HISS predicts that nickel on the iridium site (Ni_Ir) (next to 12 Ir) in Ir₇Ga (Fm3̄m) (14.3% Ni doping) has an electronic density of states near the Fermi level (within about 0.4 eV) of 0.835 states/eV per atom.

hybrid DFT (HSE06) predicts that LaY4 (R-3m) has a calculated E_g of 0.00 eV.

HSE06+D3 gives a sheet of Zr4S7Se (Cm) (2 layers) an ionisation energy of 6.88 eV.

rev-vdW-DF2 predicts that TaNb₂Ge₂ (P4/mbm) (remark: doubtful: it includes the strain energy of another functional's geometry) has a formation energy from the elements of -0.31 eV atom⁻¹.

PET-OMat-S (machine-learned potential) predicts that diantimony triselenide (010) (P2₁/m) (slab thickness = 4.0 Å) has a surface energy γ of 0.10 J/m^2.

vdW-DF3-opt1 gives ScPt₅Sb (P4/mmm) a volume of 17.2 Å3/atom.

DFT-PBEsol predicts that a film, in (110) orientation, of zirconium titanate (film thickness ca. 7 Å, Miller indices {100} in the underlying tetragonal lattice, Se substitution at the outermost O positions) has a vacuum work function of 5.32 eV.

DFT (r2SCAN) predicts that tungsten on the ruthenium site (W_Ru) (next to 2 Al, 2 Rh, 4 Ru and 6 Ti) in Ti₂Ru₃RhAl₂ (Pmm2) (1/12 substitution) has a lattice constant a of 3.047 Å, a lattice parameter b of 4.262 Å, a lattice parameter c of 8.593 Å, an average distance from the impurity site to the 14 nearest atoms of 2.825 Å and a relative variation of the volume per atom of 0.734 %.

DFT (r2SCAN) gives YBiO4 (I41/amd) (remark: doubtful) a reciprocal of the direction-averaged inverse hole effective mass of 1.303 mₑ.

hybrid DFT (HSE06) gives neutral antisite zirconium on the molybdenum sublattice (Zr_Mo) in Zr₂WMoC₄ (P2/m) (32-atom host supercell, chemical potentials taken from the elemental phases) (remark: doubtful: it includes the strain energy of another functional's geometry) an E_form of -2.05 eV.

PET-MAD-S 1.6 (machine-learned potential) gives Nb substituting for Hf in MgHfPt2Bi2 (Fdd2) (1 in 4) an energy of substitution of 1.99 eV.

DFT (r2SCAN) gives Ca₃PdAl₃Ge₂ (101̄0) (P6̄2m) (slab thickness = 12.0 Å) a surface energy γ of 1.09 J/m^2.

SCAN gives LiAuS₂ (100) (C2/m) (slab thickness = 10.1 Å) (remark: doubtful: it includes the strain energy of another functional's geometry) a surface energy γ of 0.24 J/m^2.

hybrid DFT (HSE06) predicts that a neutral Si vacancy (3-fold site) in Sr3Si5 (P31m) (48-atom cell, Si-rich) (remark: doubtful: it includes the strain energy of another functional's geometry) has an E_form of 2.04 eV.

HSE12s gives Al4Zr2C5 (R-3m) an electronic density of states near the Fermi level (within about 0.4 eV) of 0.107 states/eV per atom.

vdW-DF2 predicts that TiCu₂Al (Fm3̄m) has an electronic density of states near the Fermi level (within about 0.4 eV) of 0.487 states/eV per atom.

r2SCAN+D3(BJ) predicts that Mo substituting for Cu in CuBS2 (I-42d) (1 in 10) has a net magnetic moment of the simulation cell (spin only) of 1 μ_B and a max. atomic spin moment m_s of 0.428 μ_B.

optB88-vdW gives Cd substituting for Al in ZrRuAl (P31m) (1 in 9) an electronic density of states near the Fermi level (within about 0.4 eV) of 0.704 states/eV per atom.

DFT-PBEsol gives Ti₃In (110) (Fm3̄m) (slab thickness = 4.6 Å) (remark: doubtful: the cells may differ in a second way, such as a distortion that only some of them made, so their differences needn't come from the stated change) a surface energy γ of 1.59 J/m^2.

DFT-PBEsol predicts that the (11-20) surface of CrTi2MoN4 (P3m1) (4.2 Å film) has a surface energy γ of 2.61 J/m^2.

hybrid DFT (HSE06) predicts that Pt₂FeNi₂Si₂ (C2/m) has a calculated E_g of 0.00 eV.

DFT (r2SCAN) gives Ca₃Ag₃As₂Sb (101̄0) (P6̄2m) (slab thickness = 18.7 Å) a surface energy γ of 0.96 J/m^2.

DFT (LDA) predicts that Li₂CaAg₂As₂ (R3̄m) has an electronic density of states near the Fermi level (within about 0.2 eV) of 0.120 states/eV per atom.

PBEsol+DMFT predicts that Pb substituting for K in K2AuMnBr6 (P-1) (1 in 6) has a maximum dynamically screened moment of a d shell in the paramagnetic state of 4.657 μ_B and a largest equal-time local magnetic moment of any d shell of 4.696 μ_B.

PET-OMat-S (machine-learned potential) predicts that the (110) surface of Sc4ZrNi5 (P4/mmm) (6.6 Å film) has a surface energy γ of 1.27 J/m^2.

Measurements on undoped Al4C3 (R-3m) find a band gap of 2.0 eV (approximate value). r2SCANh gives sodium on the aluminum site (Na_Al) (1-fold site) in rhombohedral tetraaluminium tricarbide (2.78% Na doping) a calculated largest energy gap near the Fermi level of 1.473 eV, a calculated ε(lowest unoccupied) − ε(highest occupied) of 0.000 eV and a max. atomic spin moment m_s of 0.390 μ_B.

PET-MAD-S 1.6+D3(BJ) (machine-learned potential) predicts that zinc carbodiimide (R3̄m) has a min. optical phonon freq. at Γ (imag. as negative) of 171.9 cm-1.

DFT (r2SCAN) predicts that TaMo₃SeS₅Te₂ (Cm) has an electronic density of states near the Fermi level (within about 0.4 eV) of 0.303 states/eV per atom.

r2SCAN+rVV10 predicts that Ta substituting for Mo (site 1 of 3) in Mo3VS3Te5 (P1) (1 in 6) has a lattice constant a of 3.431 Å, a lattice parameter b of 5.949 Å, a lattice parameter c of 13.72 Å, an average distance from the impurity site to the 6 nearest atoms of 2.609 Å and a relative variation of the volume per atom of 0.761 %.

DFT (r2SCAN) gives TaWMo (100) (Fmm2) (slab thickness = 4.8 Å) a mean nearest-neighbour distance of 2.537 Å, a geometric slab thickness excluding atomic radii of 3.000 Å and a closest atom–atom distance of 2.481 Å.

OFR2 predicts that neutral carbon at an interstitial site (Cᵢ) in TiIrGe (Pnma) (24-atom host supercell, chemical potentials taken from the elemental phases) (remark: doubtful: it includes the strain energy of another functional's geometry) has an E_form of 1.46 eV.

DFT-PBEsol predicts that Mg₄Pt₂GaGe (112̄0) (P6̄m2) (slab thickness = 4.4 Å) has a vacuum work function of 3.89 eV.